First-principles data

melt-quenched amorphous InGaZnO4 (quench rate 270 K/ps), O atom (bonded to 2 Ga and 2 Zn; 2.64 Å from the defect) at an O vacancy (charge 0; the missing O was bonded to 1 In, 1 Ga and 2 Zn; nearest metals In at 1.6 Å, Zn at 1.8 Å, Ga at 2.3 Å, Zn at 2.8 Å and Ga at 3.4 Å) by r2SCAN (remark: not checked against measurements; a learned potential made the glass; with the core hole its sign may differ) => O 1s binding energy shift without final-state effects, relative to the O average in the defect-free film 1.12 eV, initial-state chemical shift of the O 1s XPS binding energy from the same atom's defect-free value 0.26 eV
amorphous In-Ga-O with In:Ga = 3:1, O atom (neighbours In at 2.05 Å (which has 4 O), In at 2.11 Å (6 O), In at 2.13 Å (4 O); 2.97 Å from the defect) at an O vacancy holding one H (charge -1; as H on metal; the missing O was bonded to 2 In and 1 Ga; nearest metals In at 2.0 Å, In at 2.0 Å, In at 3.4 Å, In at 3.4 Å and In at 3.5 Å) by r2SCAN (remark: not checked against measurements; a learned potential made the glass; metals trap two of the electrons, and in HSE06 such forms are almost never as stable as charge +1; without the cell's charged background, about 0.2 eV higher per unit of positive charge; with the core hole its sign may differ) => O 1s binding energy shift without final-state effects, relative to the O average in the defect-free film -0.55 eV, initial-state chemical shift of the O 1s XPS binding energy from the same atom's defect-free value -0.71 eV
amorphous In-Ga-Zn oxide (In:Ga:Zn = 10:1:1), O atom (bonded to 4 In; 3.72 Å from the defect) at an O vacancy (charge 0; the missing O was bonded to 3 In; nearest metals In at 1.8 Å, In at 2.3 Å, In at 2.3 Å, In at 3.1 Å and In at 3.6 Å) by r2SCAN (remark: not checked against measurements; a learned potential made the glass; it may ionize in a larger cell; with the core hole its sign may differ) => O 1s binding energy shift without final-state effects, relative to the O average in the defect-free film 0.15 eV, initial-state chemical shift of the O 1s XPS binding energy from the same atom's defect-free value -0.01 eV
amorphous indium gallium zinc oxide with an atomic ratio of In:Ga:Zn = 3:1:1, O atom (neighbours Ga at 1.86 Å (which has 4 O), In at 2.09 Å (5 O), In at 2.17 Å (6 O), In at 2.60 Å (6 O)), defect-free, melt-quenched sample 3 by r2SCAN (remark: not checked against measurements; a learned potential made the glass) => O 1s binding energy shift without final-state effects, relative to the O average in the defect-free film -0.01 eV
amorphous Ga-Zn-O with Ga:Zn = 1:1, O atom (of a hydroxyl; neighbours Zn at 1.95 Å (which has 3 O), Zn at 1.98 Å (4 O), Zn at 2.26 Å (5 O); H at 0.975 Å; 0.98 Å from the defect) at an O vacancy holding two H (charge +2; as one H on metal and a hydroxyl; the missing O was bonded to 2 Ga and 1 Zn; nearest metals Ga at 1.7 Å, Ga at 2.1 Å, Zn at 2.2 Å, Zn at 3.3 Å and Zn at 3.5 Å) by r2SCAN (remark: not checked against measurements; a learned potential made the glass; without the cell's charged background, about 0.2 eV higher per unit of positive charge; with the core hole its sign may differ) => O 1s binding energy shift without final-state effects, relative to the O average in the defect-free film 0.62 eV, initial-state chemical shift of the O 1s XPS binding energy from the same atom's defect-free value 0.43 eV